crystal & space group & system & theory & remark & result \\
\hline
V4Ba3O13 & C2/c & F dopant on an O site (F_{O}) & the study of a defect in HSE06 (with r2SCAN's lattice and size correction) & - & defect's donor level by HSE06, below the conduction-band bottom 1.75 eV; defect's deepest level by HSE06, from the nearer band edge 1.75 eV \\
ZnBeSi2P4 & I-4 & Ni dopant on a Be site (NiBe) & the study of a defect in HSE06 (with r2SCAN's lattice and size correction) & - & defect's donor level by HSE06, below the conduction-band bottom 1.92 eV; defect's acceptor level by HSE06, above the valence-band top 1.08 eV; defect's deepest level by HSE06, from the nearer band edge 0.88 eV \\
BaTi6O13 & P-1 & Sb on Ti's site & the study of a defect in HSE06 (with r2SCAN's lattice and size correction) & - & defect's donor level by HSE06, below the conduction-band bottom 0.70 eV; defect's acceptor level by HSE06, above the valence-band top 4.02 eV; defect's deepest level by HSE06, from the nearer band edge 0.70 eV \\
P4O3S6 & P21/m & S on P's site & the study of a defect in HSE06 (with r2SCAN+rVV10's lattice and size correction) & - & defect's donor level by HSE06, below the conduction-band bottom 3.13 eV; defect's acceptor level by HSE06, above the valence-band top 2.01 eV; defect's deepest level by HSE06, from the nearer band edge 2.01 eV \\
CdCu2GeTe2Se2 & C2 & interstitial Cl atom (Cl_{i}) & the study of a defect in HSE06 (with r2SCAN+rVV10's lattice and size correction) & - & defect's donor level by HSE06, below the conduction-band bottom 0.37 eV; defect's acceptor level by HSE06, above the valence-band top 0.54 eV; defect's deepest level by HSE06, from the nearer band edge 0.37 eV \\
Sc5YN6 & C2/m & Hf dopant on an Y site (HfY) & a hydrogen-like model (on r2SCAN's band mass) & a hydrogen-like estimate & defect's donor level by HSE06, below the conduction-band bottom 0.00 eV; defect's deepest level by HSE06, from the nearer band edge 0.00 eV \\
wurtzite boron monophosphide & - & Ge dopant on a B site (GeB) & a hydrogen-like model (on r2SCAN's band mass) & a hydrogen-like estimate & defect's donor level by HSE06, below the conduction-band bottom 0.06 eV; defect's deepest level by HSE06, from the nearer band edge 0.06 eV \\
InSbSe3 & Pnma & Hf on Sb's site & a hydrogen-like model (on r2SCAN's band mass) & a hydrogen-like estimate & defect's donor level by HSE06, below the conduction-band bottom 0.01 eV; defect's deepest level by HSE06, from the nearer band edge 0.01 eV \\
BiSb3Te6 & R3m & W dopant on a Sb site (WSb) & the study of a defect in HSE06 (in r2SCAN+rVV10's lattice) & - & defect's donor level by HSE06, below the conduction-band bottom 0.47 eV \\
alpha-cristobalite germanium(IV) oxide & - & Se dopant on a Ge site (SeGe) & the study of a defect in HSE06 (with r2SCAN's lattice and size correction) & - & defect's donor level by HSE06, below the conduction-band bottom 2.97 eV; defect's deepest level by HSE06, from the nearer band edge 2.56 eV \\
Cd2SnSiAs4 & I-4 & Ti on Cd's site & the study of a defect in HSE06 (with r2SCAN+rVV10's lattice and size correction) & - & defect's donor level by HSE06, below the conduction-band bottom 0.27 eV; defect's deepest level by HSE06, from the nearer band edge 0.27 eV \\
Sc2TeS2 & Immm & interstitial Ni atom (Ni_{i}) & the study of a defect in HSE06 (with r2SCAN+rVV10's lattice and size correction) & - & defect's donor level by HSE06, below the conduction-band bottom 0.23 eV \\
ZnAl2GeN4 & I-42m & V on Ge's site & the study of a defect in HSE06 (with r2SCAN's lattice and size correction) & - & defect's donor level by HSE06, below the conduction-band bottom 2.16 eV; defect's acceptor level by HSE06, above the valence-band top 3.40 eV; defect's deepest level by HSE06, from the nearer band edge 2.09 eV \\
moly disulfide & P6_3/mmc & Ru dopant on a Mo site (RuMo) & the study of a defect in HSE06 (with r2SCAN+rVV10's lattice and size correction) & - & defect's donor level by HSE06, below the conduction-band bottom 1.09 eV; defect's acceptor level by HSE06, above the valence-band top 1.26 eV; defect's deepest level by HSE06, from the nearer band edge 0.37 eV \\
ZnCd2Te2Se & Cmc2_1 & Cr dopant on a Cd site (CrCd) & the study of a defect in HSE06 (with r2SCAN's lattice and size correction) & - & defect's donor level by HSE06, below the conduction-band bottom 1.62 eV; defect's acceptor level by HSE06, above the valence-band top 1.49 eV; defect's deepest level by HSE06, from the nearer band edge 0.21 eV \\
Bi4GeS7 & P-3m1 & Ta dopant on a Bi site (TaBi) & a hydrogen-like model (on r2SCAN+rVV10's band mass) & a hydrogen-like estimate & defect's donor level by HSE06, below the conduction-band bottom 0.00 eV; defect's deepest level by HSE06, from the nearer band edge 0.00 eV \\
Zr7O11N2 & P1 & Ta dopant on a Zr site (TaZr) & the study of a defect in HSE06 (with r2SCAN's lattice and size correction) & - & defect's donor level by HSE06, below the conduction-band bottom 0.78 eV; defect's acceptor level by HSE06, above the valence-band top 3.80 eV; defect's deepest level by HSE06, from the nearer band edge 0.78 eV \\
monticellite (calcium magnesium orthosilicate) & - & In dopant on a Ca site (InCa) & the study of a defect in HSE06 (with r2SCAN's lattice and size correction) & - & defect's donor level by HSE06, below the conduction-band bottom 1.63 eV; defect's acceptor level by HSE06, above the valence-band top 4.91 eV; defect's deepest level by HSE06, from the nearer band edge 1.63 eV \\
SnIn2CdAs4 & I-42m & Si dopant on a Cd site (SiCd) & a hydrogen-like model (on r2SCAN's band mass) & a hydrogen-like estimate & defect's donor level by HSE06, below the conduction-band bottom 0.00 eV; defect's deepest level by HSE06, from the nearer band edge 0.01 eV \\
AlInZnO4 & Cmcm & Sb dopant on a Zn site (SbZn) & a hydrogen-like model (on r2SCAN's band mass) & a hydrogen-like estimate & defect's donor level by HSE06, below the conduction-band bottom 0.03 eV \\
Ti7Zr5O24 & Pc & Cl dopant on an O site (ClO) & the study of a defect in HSE06 (with r2SCAN's lattice and size correction) & - & defect's donor level by HSE06, below the conduction-band bottom 0.87 eV; defect's deepest level by HSE06, from the nearer band edge 0.87 eV \\
polar orthorhombic zirconium(IV) oxide & - & Hf dopant on a Zr site (HfZr) & the study of a defect in HSE06 (with r2SCAN's lattice and size correction) & - & defect's donor level by HSE06, below the conduction-band bottom 4.77 eV; defect's deepest level by HSE06, from the nearer band edge 0.73 eV \\
MoCa3O6 & R-3 & O self-interstitial (O_{i}) & the study of a defect in HSE06 (with r2SCAN's lattice and size correction) & - & defect's donor level by HSE06, below the conduction-band bottom 2.47 eV; defect's acceptor level by HSE06, above the valence-band top 2.97 eV; defect's deepest level by HSE06, from the nearer band edge 1.64 eV \\
monoclinic hafnium(IV) oxide & - & P dopant on a Hf site (PHf) & the study of a defect in HSE06 (with r2SCAN's lattice and size correction) & - & defect's donor level by HSE06, below the conduction-band bottom 2.97 eV; defect's acceptor level by HSE06, above the valence-band top 2.75 eV; defect's deepest level by HSE06, from the nearer band edge 2.75 eV \\
NiAs-type magnesium telluride & - & Tl dopant on a Mg site (TlMg) & the study of a defect in HSE06 (in r2SCAN+rVV10's lattice) & - & defect's donor level by HSE06, below the conduction-band bottom 1.06 eV; defect's acceptor level by HSE06, above the valence-band top 0.65 eV; defect's deepest level by HSE06, from the nearer band edge 0.65 eV \\
InZnGeAs3 & Cm & Ru dopant on an In site (RuIn) & a hydrogen-like model (on r2SCAN+rVV10's band mass) & a hydrogen-like estimate & defect's donor level by HSE06, below the conduction-band bottom 0.00 eV; defect's deepest level by HSE06, from the nearer band edge 0.00 eV \\
2H-carborundum & - & N dopant on a Si site (NSi) & the study of a defect in HSE06 (with r2SCAN's lattice and size correction) & - & defect's donor level by HSE06, below the conduction-band bottom 1.36 eV; defect's acceptor level by HSE06, above the valence-band top 2.05 eV; defect's deepest level by HSE06, from the nearer band edge 1.36 eV \\
Zn2MgTe3 & Cc & Ru dopant on a Mg site (RuMg) & the study of a defect in HSE06 (with r2SCAN+rVV10's lattice and size correction) & - & defect's donor level by HSE06, below the conduction-band bottom 2.02 eV; defect's acceptor level by HSE06, above the valence-band top 1.19 eV; defect's deepest level by HSE06, from the nearer band edge 1.19 eV \\
chalcopyrite magnesium silicon arsenide & - & Ga dopant on a Mg site (GaMg) & a hydrogen-like model (on r2SCAN's band mass) & a hydrogen-like estimate & defect's donor level by HSE06, below the conduction-band bottom 0.04 eV; defect's deepest level by HSE06, from the nearer band edge 0.04 eV \\
tungstia & P2_1/c & O self-interstitial (O_{i}) & the study of a defect in HSE06 (with r2SCAN's lattice and size correction) & - & defect's donor level by HSE06, below the conduction-band bottom 1.54 eV; defect's acceptor level by HSE06, above the valence-band top 2.58 eV; defect's deepest level by HSE06, from the nearer band edge 1.53 eV \\
elemental boron & Pnnm & Ni at a substitutional site (NiB) & the study of a defect in HSE06 (with r2SCAN's lattice and size correction) & - & defect's donor level by HSE06, below the conduction-band bottom 1.09 eV; defect's acceptor level by HSE06, above the valence-band top 1.65 eV; defect's deepest level by HSE06, from the nearer band edge 1.09 eV \\
Ga27As26N & P1 & Mo dopant on a Ga site (MoGa) & the study of a defect in HSE06 (with r2SCAN's lattice and size correction) & - & defect's donor level by HSE06, below the conduction-band bottom 0.53 eV; defect's deepest level by HSE06, from the nearer band edge 0.53 eV \\